DFT results

With HISS, we obtain for rhombohedral CuGaW2O6 (space group R3, no. 146) (biaxially strained by +1.6% in the (0001) plane, cell otherwise fixed) a density of electronic states g(E) within roughly 0.2 eV on either side of the Fermi level of 0.380 states/eV per atom, an E(ε) − E(0) of 7.372 meV/atom and a mean biaxial stress (tension positive) of 6.745 GPa. Calculations on trigonal ordered GaTe0.125Se0.875 (space group P3m1, no. 156) (ε = +1.5% along [11-20], all other strain components zero) with GLLB-SC yield a calculated Eg (direct) of 1.074 eV. Calculations on Cd2ZnSeTe2 (space group C222) with DFT-PBEsol yield a bulk elastic modulus of 54 GPa. Calculations on monoclinic ordered Mg0.5Cd0.25Zn0.25Te (space group Cm, no. 8) (uniaxial strain ∥ [010]: +0.75%) with DD-RSH-CAM yield a calculated Eg (direct) of 2.722 eV. With DFT-r2SCAN, we obtain for cubic CaYPdAg (space group F-43m, no. 216) a room-temperature resistivity of 11.4 micro-ohm cm. Calculations on zinc-blende copper monobromide (under 2 GPa) with DFT-PBEsol yield a calculated Eg (direct) of 0.503 eV. In experiments on CuBr (zincblende, F-43m) at ambient pressure, the band gap is 3.0 eV (direct, approximate). Calculations on ilmenite-type ZnTiO3 (space group R-3) (+2.25% uniaxial strain along [0001]) with DFT-PBEsol yield an εs of 26.9. In the lab, unstrained ZnTiO3 (R-3) shows a static permittivity of 19 (microwave dielectric resonator). With PBEsol+DMFT, we obtain for AgMnInTe3 (space group P1) (+1.5% biaxial strain in the (100) plane) a largest local d moment surviving at long times in the paramagnet of 4.805 μB and a largest instantaneous d-shell magnetic moment of 4.826 μB. With DFT-HSE06, we obtain for monoclinic ordered Ba0.5Sr0.5CO3 (space group Pm, no. 6) a calculated electronic band gap of 6.38 eV. With DFT-PBEsol, we obtain for trigonal KGeP (space group P3m1, no. 156) a bulk elastic modulus of 38 GPa. Calculations on monoclinic PtSeTe (space group C2/m, no. 12) (+1.5% shear, axes [010] and [001]) with r2SCAN+D3(BJ) yield a density of electronic states g(E) within roughly 0.2 eV on either side of the Fermi level of 0.334 states/eV per atom, an E(ε) − E(0) of 0.899 meV/atom and a stress in shear of 0.831 GPa. Calculations on YGa2AlN4 (space group I-4) with PET-MAD-S 1.6+D3(BJ) (machine-learned potential) yield a C44 of 106.1 GPa, a Poisson's ratio (Voigt–Reuss–Hill average) of 0.324, a polycrystalline longitudinal sound velocity of 7.093 km s⁻¹, a transverse elastic wave velocity in the polycrystal of 3.622 km s⁻¹ and an elastic Debye temperature θD of 521.5 K. With PET-OMAD-S (machine-learned potential), we obtain for trigonal TlCdRhCl6 (space group P312, no. 149) a formation energy from the elements of -0.89 eV per atom. With PET-OMat-S+D3(BJ) (machine-learned potential), we obtain for MgCd2Hg2Te5 (space group R3m) (-1% biaxial strain in the (0001) plane) a min. optical phonon freq. at Γ (imag. as negative) of 14.57 1/cm. Calculations on triclinic ordered AgHgPSe2.5S1.5 (space group P1, no. 1) with PET-OMAD-S+D3(BJ) (machine-learned potential) yield a shear modulus (VRH average) of 18.65 GPa, a VRH-averaged elastic modulus E of 49.22 GPa, a highest phonon frequency at q = 0 for the cell used in the calculation of 518.4 1/cm, an energy of mixing ΔE_mix (reference states: AgHgPS4 and AgHgPSe4, both in space group Pc) of 2.976 meV/atom, a Poisson's ratio (Voigt–Reuss–Hill average) of 0.320 and a polycrystalline longitudinal sound velocity of 3.313 km s⁻¹. Calculations on tetragonal Mg2Pd3Zn (space group P4/mmm, no. 123) with DFT-HSE06 yield a density of electronic states g(E) within roughly 0.2 eV on either side of the Fermi level of 0.247 states/eV per atom. Calculations on orthorhombic Ra3SrS4 (space group Cmmm, no. 65) with DFT-PBEsol yield a bulk elastic modulus of 45 GPa. With HSE03, we obtain for In4LaY (space group F-43m) a min. optical phonon freq. at Γ (imag. as negative) of 35.61 1/cm. Calculations on tetragonal MgBePb2P4 (space group I-4, no. 82) with PBEsol+D3(BJ) yield a calculated electronic band gap of 0.22 eV. With r2SCANh, we obtain for YSc5AlN7 (space group R3m) (-3% uniaxial strain along [1-100]) an average volume per atom of 11.1 A^3/atom. With DFT (LDA), we obtain for orthorhombic dinitrogen oxide (space group Pnma, no. 62) an average volume per atom of 12.7 A^3/atom. With HSE06+D3(BJ), we obtain for monoclinic ordered In2Se1.5S1.5 (space group Cm, no. 8) (remark: doubtful) an average electron effective mass of 0.38 mₑ. Calculations on monoclinic MnNiP4 (space group P2/m, no. 10) with PBEsol+SOC yield a density of electronic states g(E) within roughly 0.2 eV on either side of the Fermi level of 0.174 states/eV per atom. Calculations on orthorhombic SrLa2Al2 (space group Cmmm, no. 65) with HISS yield a calculated electronic band gap of 0.00 eV. Calculations on orthorhombic ZnSn3O4 (space group Pmm2, no. 25) with r2SCAN+rVV10 yield an a-axis lattice constant of 3.774 Å, a cell length b of 7.612 Å, a unit-cell edge length c of 4.711 Å, a crystallographic density Dx of 5.956 g/cm³ and an average nearest-neighbor distance of 2.097 Å. With SevenNet-l3i5 (machine-learned potential), we obtain for orthorhombic ZrRuRhZn (space group Pmmm, no. 47) a formation energy from the elements of -0.57 eV per atom. Calculations on orthorhombic InGa2NAs2 (space group Imm2, no. 44) with LAK (remark: doubtful: it includes the strain energy of another functional's geometry) yield a formation energy from the elements of -0.22 eV per atom. With DFT-HSE06, we obtain for hexagonal vanadium diboride (+4.5% shear, axes [0001] and [1-100]) a calculated electronic band gap of 0.00 eV. In the lab, unstrained VB2 (P6/mmm) shows a band gap of 0 eV (a metal, no gap). With DFT-HSE06, we obtain for tetragonal Al2GeSe (space group I-42d, no. 122) (same cell size and shape as Al2GeS) a calculated Eg (direct) of 1.882 eV. With DFT-HSE06, we obtain for Sr2CaInN (space group P4/mmm) a bulk elastic modulus of 43 GPa. Calculations on monoclinic YSc3Al4Ge4 (space group Cm, no. 8) with DFT-r2SCAN yield an average volume per atom of 18.5 A^3/atom. Calculations on Li2CdSnTe2Se2 (space group Fmm2) with DFT-HSE06 yield a calculated electronic band gap of 1.47 eV.